{"compound": "In2Ga2P3As", "space_group": "P-4m2, #115", "method": "DFT-LDA", "remark": "without LO-TO splitting", "highest zone-center phonon frequency [cm⁻¹]": 356}
{"compound": "V5Pt", "space_group": "C2/m, #12", "system": "on the lattice of Ta5Pt", "method": "r2SCAN meta-GGA", "remark": "without LO-TO splitting", "highest zone-center phonon frequency [cm⁻¹]": 221}
{"compound": "Sc3Sb2S", "space_group": "Immm, #71", "system": "on the lattice of Sc3As2S", "method": "PET-OMAD-S (machine-learned potential)", "remark": "without LO-TO splitting", "highest zone-center phonon frequency [cm⁻¹]": 381}
{"compound": "Ag2HgGeS4", "space_group": "I-42m, #121", "system": "-3% biaxial strain in the (001) plane", "method": "HSE06 hybrid DFT", "remark": "without LO-TO splitting", "highest zone-center phonon frequency [cm⁻¹]": 398}
{"compound": "Ba2AlBiO6", "space_group": "Fm-3m, #225", "method": "r2SCAN meta-GGA", "remark": "without LO-TO splitting", "highest zone-center phonon frequency [cm⁻¹]": 683}
{"compound": "ZrIr2Pd", "space_group": "P4/mmm, #123", "system": "on the lattice of ZrIr2Ni", "method": "HSE12s", "remark": "without LO-TO splitting", "highest zone-center phonon frequency [cm⁻¹]": 250}
{"compound": "MnCuAl2", "space_group": "P4/mmm, #123", "method": "HSE06 hybrid DFT", "remark": "without LO-TO splitting", "highest zone-center phonon frequency [cm⁻¹]": 346}
{"compound": "Nb9Fe2Ru", "space_group": "C2/m, #12", "system": "+2% biaxial strain in the (001) plane, other dimensions held", "method": "r2SCAN meta-GGA", "remark": "without LO-TO splitting", "highest zone-center phonon frequency [cm⁻¹]": 251}
{"compound": "As2Se3", "space_group": "C2/m, #12", "system": "+1.5% uniaxial strain along [100]", "method": "PET-OMat-S+D3(BJ) (machine-learned potential)", "remark": "without LO-TO splitting", "highest zone-center phonon frequency [cm⁻¹]": 246}
{"compound": "MgCu2SiTe4", "space_group": "I-42m, #121", "method": "PET-OMAD-S (machine-learned potential)", "remark": "without LO-TO splitting", "highest zone-center phonon frequency [cm⁻¹]": 351}
{"compound": "Pd4Au", "space_group": "Immm, #71", "method": "HSE06 hybrid DFT", "remark": "without LO-TO splitting", "highest zone-center phonon frequency [cm⁻¹]": 205}
{"compound": "NiY2GeO6", "space_group": "R-3", "method": "HSE06 hybrid DFT", "remark": "without LO-TO splitting", "highest zone-center phonon frequency [cm⁻¹]": 737}
{"compound": "Ca4CoCuAg2N2", "space_group": "I4/mmm, #139", "method": "DFT (PBEsol)", "remark": "without LO-TO splitting", "highest zone-center phonon frequency [cm⁻¹]": 758}
{"compound": "SrCa3S4", "space_group": "P4/mmm, #123", "system": "+0.75% uniaxial strain along [110]", "method": "HSE06 hybrid DFT", "remark": "without LO-TO splitting", "highest zone-center phonon frequency [cm⁻¹]": 291}
{"compound": "Be3HgTe4", "space_group": "P-43m, #215", "method": "r2SCAN meta-GGA", "remark": "without LO-TO splitting", "highest zone-center phonon frequency [cm⁻¹]": 466}
{"compound": "Cd4ZnTe5", "space_group": "I-4m2, #119", "method": "HSE06 hybrid DFT", "remark": "without LO-TO splitting", "highest zone-center phonon frequency [cm⁻¹]": 176}
{"compound": "LaCuC2", "space_group": "Cmcm", "method": "DFT (PBEsol)", "remark": "without LO-TO splitting", "highest zone-center phonon frequency [cm⁻¹]": 1320}
{"compound": "Hf3Zn2In", "space_group": "P4/mmm, #123", "system": "+1% uniaxial strain along [001]", "method": "HSE06 hybrid DFT", "remark": "without LO-TO splitting", "highest zone-center phonon frequency [cm⁻¹]": 180}
{"compound": "AgSnP", "space_group": "R3m, #160", "method": "PET-OMat-S+D3(BJ) (machine-learned potential)", "remark": "without LO-TO splitting", "highest zone-center phonon frequency [cm⁻¹]": 382}
{"compound": "ZrSi2C3", "space_group": "Imm2, #44", "method": "PET-OMat-S (machine-learned potential)", "remark": "without LO-TO splitting", "highest zone-center phonon frequency [cm⁻¹]": 774}
{"compound": "CuAu-ordered GaAlN2", "system": "+2.25% shear strain between [100] and [001]", "method": "PET-OMAD-S (machine-learned potential)", "remark": "without LO-TO splitting", "highest zone-center phonon frequency [cm⁻¹]": 681}
{"compound": "Ti2Ru3IrAl2", "space_group": "P4/mmm", "method": "PET-OMAD-S (machine-learned potential)", "remark": "without LO-TO splitting", "highest zone-center phonon frequency [cm⁻¹]": 407}
{"compound": "TiGe", "space_group": "Cmcm, #63", "system": "on the lattice of ZrGe", "method": "MACE-MPA-0 (machine-learned potential)", "remark": "without LO-TO splitting", "highest zone-center phonon frequency [cm⁻¹]": 186}
{"compound": "Ge3SeTe2", "space_group": "P3m1, #156", "system": "+1.2% biaxial strain in the (0001) plane", "method": "PET-OMat-S (machine-learned potential)", "remark": "without LO-TO splitting", "highest zone-center phonon frequency [cm⁻¹]": 179}